Calculated properties

3C-carborundum (F-43m, No. 216), substitutional Au impurity at the Si site, 3C polytype, charge 0, spin 3/2, about Td symmetry, nucleus: Si with 4 C at 1.88 to 1.89 Å, 6.18 Å from the atom with the most spin, mean of 12 alike by PBEsol on HSE06 geometries -> net spin on the atom (in its Voronoi cell) 0.005 electrons
monoclinic HfO2 (P21/c), F on O's site next to Sr on Hf's site, charge 0, spin 1/2, on the O site with 3 Hf at a mean 2.08 Å, about C1 symmetry, nucleus: Hf with 7 O at 1.97 to 2.32 Å, 2.1 Å from the atom with the most spin by PBEsol on HSE06 geometries (remark: this charge is never the stable one) -> net spin on the atom (in its Voronoi cell) -0.009 electrons
zinc-blende gallium monophosphide (F-43m, No. 216), substitutional Mg impurity at the Ga site paired with a missing P atom, charge -1, spin 1/2, about Cs symmetry, nucleus: P with 4 Ga at 2.35 to 2.38 Å, 5.85 Å from the atom with the most spin, mean of 2 alike by HSE06 -> net spin on the atom (in its Voronoi cell) 0.034 electrons, net s spin on the atom (in its PAW sphere) 0.005 electrons, net p spin on the atom (in its PAW sphere) 0.016 electrons, net d spin on the atom (in its PAW sphere) 0.001 electrons
diamond cubic elemental silicon (Fd-3m, No. 227), Se substitutional paired with a Se substitutional, charge +1, spin 1/2, about D3d symmetry, nucleus: Si with 4 Si at 2.35 to 2.37 Å, 2.35 Å from the atom with the most spin, mean of 12 alike by HSE06 (remark: probably depends on the cell's size; sensitive to the k-mesh) -> net spin on the atom (in its Voronoi cell) 0.010 electrons, net p spin on the atom (in its PAW sphere) -0.001 electrons, net d spin on the atom (in its PAW sphere) 0.001 electrons
zinc-blende gallium monoarsenide, As-on-Ga antisite paired with H in an interstitial position, charge 0, spin 1/2, about C3v symmetry, nucleus: As with 3 Ga at 2.43 Å, 4.06 Å from the atom with the most spin by PBEsol on HSE06 geometries (remark: this charge is never the stable one) -> net spin on the atom (in its Voronoi cell) 0.074 electrons
wurtzite gallium mononitride, substitutional Mn impurity at the Ga site paired with a substitutional Sn impurity at the Ga site, charge +1, spin 2, about C1 symmetry, nucleus: Ga with 4 N at 1.94 to 1.95 Å, 3.18 Å from the atom with the most spin by HSE06 -> net spin on the atom (in its Voronoi cell) 0.010 electrons, net s spin on the atom (in its PAW sphere) 0.004 electrons, net p spin on the atom (in its PAW sphere) 0.007 electrons, net d spin on the atom (in its PAW sphere) 0.001 electrons
A-lanthanum sesquioxide, substitutional Al impurity at the La site paired with a missing O atom, charge +1, spin 1/2, on the O site with 6 La at a mean 2.73 Å, about Cs symmetry, nucleus: La with 7 O at 2.38 to 2.70 Å, 6.15 Å from the atom with the most spin by PBEsol on HSE06 geometries -> net spin on the atom (in its Voronoi cell) 0.002 electrons
monoclinic ZrO2 (P21/c), C on O's site next to C on O's site, charge -1, spin 1/2, on the O site with 4 Zr at a mean 2.21 Å and the O site with 3 Zr at a mean 2.09 Å, about C1 symmetry, nucleus: Zr with 6 O at 2.03 to 2.51 Å and 1 C at 2.26 Å, 2.26 Å from the atom with the most spin by r2SCAN on HSE06 geometries (remark: this charge is never the stable one) -> net spin on the atom (in its Voronoi cell) 0.093 electrons
zinc-blende Si0.5Ge0.5, substitutional Ag impurity at the Si site, an ordered alloy, charge -2, spin 1/2, about C1 symmetry, nucleus: Si with 4 Ge at 2.40 to 2.41 Å, 6.01 Å from the atom with the most spin by PBEsol on HSE06 geometries -> net spin on the atom (in its Voronoi cell) 0.035 electrons
ordered Hf0.5Zr0.5O2 (Pc, No. 7), substitutional N impurity at the O site paired with a substitutional Ti impurity at the Hf site, polar orthorhombic phase, Hf and Zr in alternate (001) planes, charge 0, spin 1/2, on the O site with 2 Hf and 1 Zr at a mean 2.11 Å, about C1 symmetry, nucleus: Zr with 6 O at 2.02 to 2.27 Å and 1 N at 2.29 Å, 2.29 Å from the atom with the most spin by r2SCAN on HSE06 geometries (remark: this charge is never the stable one) -> net spin on the atom (in its Voronoi cell) -0.007 electrons
alpha-aluminum(III) oxide (R-3c, No. 167), substitutional Ir impurity at the Al site, charge -1, spin 1/2, about C1 symmetry, nucleus: Ir with 6 O at 2.04 to 2.27 Å, part of the defect and with the most spin by HSE06 -> net spin on the atom (in its Voronoi cell) 0.727 electrons, net s spin on the atom (in its PAW sphere) 0.091 electrons, net p spin on the atom (in its PAW sphere) 0.004 electrons, net d spin on the atom (in its PAW sphere) 0.722 electrons
β-Si3N4 (P63/m), Ir on Si's site, charge -1, spin 1, about Cs symmetry, nucleus: Si with 4 N at 1.66 to 1.76 Å, 2.98 Å from the atom with the most spin, mean of 2 alike by PBEsol on HSE06 geometries (remark: the ground state is unsure) -> net spin on the atom (in its Voronoi cell) 0.028 electrons
wurtzite AlN (P63mc), Mg on Al's site next to Y on Al's site, charge 0, spin 1/2, about Cs symmetry, nucleus: Al with 4 N at 1.87 to 1.90 Å, 4.52 Å from the atom with the most spin, mean of 2 alike by r2SCAN on HSE06 geometries -> net spin on the atom (in its Voronoi cell) 0.004 electrons
beta-gallium sesquioxide (C2/m, No. 12), substitutional Hf impurity at the Ga site paired with a substitutional Mg impurity at the Ga site, charge +1, spin 1/2, on the Ga site with 6 O at a mean 2.00 Å and the Ga site with 6 O at a mean 2.00 Å, about C1 symmetry, nucleus: Hf with 6 O at 1.97 to 2.18 Å, part of the defect, 4.8 Å from the atom with the most spin by HSE06 -> net spin on the atom (in its Voronoi cell) 0.000 electrons
hafnon (hafnium(IV) silicate), substitutional La impurity at the Hf site paired with a substitutional La impurity at the Hf site, charge 0, spin 1, about C1 symmetry, nucleus: Si with 4 O at 1.59 to 1.65 Å, 1.65 Å from the atom with the most spin by r2SCAN on HSE06 geometries (remark: the defect's images may have set the spin's place) -> net spin on the atom (in its Voronoi cell) -0.010 electrons
low quartz (silicon(IV) oxide), substitutional C impurity at the Si site paired with Na in an interstitial position, charge 0, spin 1/2, about C1 symmetry, nucleus: Si with 4 O at 1.60 to 1.65 Å, 2.65 Å from the atom with the most spin by HSE06 -> net spin on the atom (in its Voronoi cell) 0.004 electrons, net s spin on the atom (in its PAW sphere) 0.002 electrons, net p spin on the atom (in its PAW sphere) 0.003 electrons, net d spin on the atom (in its PAW sphere) 0.001 electrons
diamond-cubic Ge (Fd-3m), Al on Ge's site next to N on Ge's site, at the measured lattice, charge -1, spin 1/2, about Cs symmetry, nucleus: Ge with 4 Ge at 2.45 Å, 4.06 Å from the atom with the most spin by HSE06 (remark: this charge is never the stable one) -> net spin on the atom (in its Voronoi cell) 0.032 electrons, net s spin on the atom (in its PAW sphere) 0.004 electrons, net p spin on the atom (in its PAW sphere) 0.013 electrons, net d spin on the atom (in its PAW sphere) 0.001 electrons
zircon (ZrSiO4), substitutional Al impurity at the Si site, charge 0, spin 1/2, about Cs symmetry, nucleus: Al with 4 O at 1.70 to 1.82 Å, part of the defect, 1.82 Å from the atom with the most spin by HSE06 (remark: a lower, rearranged state exists) -> net spin on the atom (in its Voronoi cell) -0.005 electrons, net s spin on the atom (in its PAW sphere) -0.003 electrons, net p spin on the atom (in its PAW sphere) -0.006 electrons
rutile SnO2 (P42/mnm), Ga on Sn's site next to N on O's site, charge -1, spin 1/2, about C2v symmetry, nucleus: Ga with 5 O at 1.98 to 2.04 Å and 1 N at 2.03 Å, part of the defect, 2.03 Å from the atom with the most spin by HSE06 -> net spin on the atom (in its Voronoi cell) -0.006 electrons, net s spin on the atom (in its PAW sphere) -0.006 electrons, net p spin on the atom (in its PAW sphere) -0.007 electrons, net d spin on the atom (in its PAW sphere) 0.001 electrons
zinc-blende indium monophosphide (F-43m, No. 216), substitutional S impurity at the P site paired with a missing In atom, charge 0, spin 1, about Cs symmetry, nucleus: In with 4 P at 2.55 to 2.57 Å, 2.55 Å from the atom with the most spin, mean of 2 alike by PBEsol on HSE06 geometries (remark: the ground state is unsure) -> net spin on the atom (in its Voronoi cell) 0.009 electrons
h-boron nitride (P6_3/mmc, No. 194), N-on-B antisite, at the measured lattice, charge -1, spin 1/2, about Cs symmetry, nucleus: N with 2 B at 1.38 Å, 2.19 Å from the atom with the most spin by r2SCAN on HSE06 geometries (remark: a lower, rearranged state exists) -> net spin on the atom (in its Voronoi cell) 0.182 electrons